Calculated properties

compound; symmetry; theory; result
orthorhombic Au3Ba3As2; #63; r2SCAN+rVV10; "average Bader volume per Ba atom 27.3 Å3; average Bader volume per Au atom 31.3 Å3; average Bader volume per As atom 29.6 Å3"
monoclinic MnKCsCl4; #11; r2SCAN+U+rVV10; "average Bader volume per Cs atom 38.5 Å3; average Bader volume per K atom 21.5 Å3; average Bader volume per Mn atom 13.4 Å3; average Bader volume per Cl atom 34.9 Å3"
SrGa2Cl8; P2/c; r2SCAN+rVV10; "average Bader volume per Sr atom 18.6 Å3; average Bader volume per Ga atom 10.6 Å3; average Bader volume per Cl atom 31.9 Å3"
rhombohedral Nb6LaRbCl18; #146; r2SCAN+rVV10; "average Bader volume per Rb atom 27.5 Å3; average Bader volume per La atom 20.8 Å3; average Bader volume per Nb atom 13.7 Å3; average Bader volume per Cl atom 27.8 Å3"